* NbPtAl$_2$ (space group P4/mmm), +1.5% strain along [001], no Poisson relaxation: DFT (r2SCAN) frequency of the lowest Γ-point optical mode (negative values denote imaginary frequencies) 92.23 1/cm